- Pt4Ni4Ge3Si5 (Pm), Cu substituting for Ni (next to 4 Pt and 6 Si), 1 in 8: rev-vdW-DF2 density of states N(E) averaged over approximately E$_{F}$ ± 0.4 eV 0.295 states/eV per atom